Simulation summary

Y$_{2}$FeGa [P4/mmm] / r²SCAN / average partial charge on yttrium by Bader partitioning 1.44 e / average partial charge on iron by Bader partitioning -1.40 e / average partial charge on gallium by Bader partitioning -1.47 e
Co3IrSb12 [R-3] / r²SCAN / average partial charge on cobalt by Bader partitioning -0.22 e / average partial charge on iridium by Bader partitioning -0.89 e / average partial charge on antimony by Bader partitioning 0.13 e
CsAcSnS4 [P21/m] / r²SCAN+rVV10 / average volume per atom 31.5 Å3/atom
TbOsB$_{2}$ [Pnma] / r²SCAN / electron occupation of the 5d subshell per terbium atom 2.2 / occupied Tb 5d band center relative to the Fermi level -3.09 eV / electron occupation of the 5d subshell per osmium atom 6.8 / occupied Os 5d band center relative to the Fermi level -3.13 eV / electron occupation of the 2p subshell per boron atom 2.5 / occupied B 2p band center relative to the Fermi level -4.26 eV
CaIrPtGa2 [P4/nmm] / r²SCAN / bare Drude plasma energy 4.21 eV / minimum unscreened plasma energy over polarizations 3.85 eV / lowest-energy plasmon 14.03 eV / plasmonic quality factor −ε$_{1}$/ε$_{2}$ at 633 nm 0.41 / solar energy absorption of an opaque layer 35 % / luminous transmittance T$_{lum}$ for a 10 nm thin film 27 %
MgRhGe [P4/nmm] / r²SCAN / reflectance at 450 nm 48 % / reflectance at 550 nm 49 % / reflectance at 633 nm 51 % / reflectance at 650 nm 51 %
Nb$_{4}$SiSe$_{8}$ [R3m] / r²SCAN / bulk modulus B$_{0}$ 70 GPa
Rb$_{3}$IrF$_{7}$ [Cm] / r²SCAN shifted to the HSE06 gap / computed absorption edge offset above E$_{g}$ 0.04 eV / E$_{onset}$ (direct absorption, α = 10/μm) 5.92 eV / direct absorption coefficient at 589 nm 0.00 per μm / photovoltaic efficiency limit of a 0.5 μm film from direct optical transitions 3.5 %